[HSE06 ΔSCF on r2SCAN+rVV10 geometries] bare monoclinic ZrO2(-111), surface Zr atom (bonded to 6 O, and to S of the adsorbate; 1.1 Å below the adsorbate-free surface's top heavy atom) beside intact adsorbed BuSH, coverage 0.75 per nm² (remark: its lab check passed, but had no case like this; its calibration, in a metal, may not carry over; at best metastable, as a reacted form is lower; less sure for a transition metal in a compound): Zr 3d5/2 core ionization energy (relative to the vacuum level of the surface with no adsorbate, calibrated using one experimental peak) = 186.85 eV